Computed values

According to TM, Be(Zn) in stannite-type SnZnCu2S4 (1 of 4 replaced) (remark: doubtful: it includes the strain energy of another functional's geometry) has a substitutional energy of -0.42 eV.
At the PET-OMat-S (machine-learned potential) level, the (11-20) surface of SnSi3CGe3 (space group R3m) (9.6 Å film) shows a surface energy per unit area of 1.06 J/m².